At the r2SCAN level, Pd7InSb2P2 [I4/mmm] shows an absorption of a small sphere in water (400 to 700 nm) of 16 μm²/μm³ and an absorption of a small sphere in water (700 to 1350 nm) of 3.1 μm²/μm³.
At the r2SCAN+rVV10 level, BaNiScTe3 [C2/m] shows a formation energy of -1.29 eV per atom.
According to r2SCAN, CaAgGa2Al [I-4m2] has a plasma frequency of 5.40 eV, a rms Fermi velocity of 7.85 ×10⁵ m/s, a resistivity times mean free path of 14.2 ×10⁻¹⁶ Ω m², a lowest plasma frequency of 5.11 eV, a highest plasma frequency of 5.53 eV and a resistivity times mean free path along best axis of 14.1 ×10⁻¹⁶ Ω m².
At the r2SCAN level, Sr2Pd3AgZn4 [P-4m2] shows a width of hyperbolic range of 0.00 eV and a mean interband ε2 from 800 to 2500 nm of 40.
At the r2SCAN level, Ti6CuGa [P4/mmm] shows a magnetic moment of 0.00 μB per atom.
At the r2SCAN level, Pt2HfGa [Fm-3m] shows a mean Bader charge (Pt) of -1.24 e, a mean Bader charge (Hf) of 1.92 e and a mean Bader charge (Ga) of 0.56 e.
According to r2SCAN, MnRhPt2 [Cmmm] has a plasma frequency of 5.34 eV, a rms Fermi velocity of 4.96 ×10⁵ m/s, a resistivity times mean free path of 9.19 ×10⁻¹⁶ Ω m², a lowest plasma frequency of 4.10 eV, a highest plasma frequency of 6.17 eV and a resistivity times mean free path along best axis of 7.65 ×10⁻¹⁶ Ω m².
According to r2SCAN+rVV10, Y4AsTe3 [Cmmm] has a mean interband ε2 from 800 to 2500 nm of 15.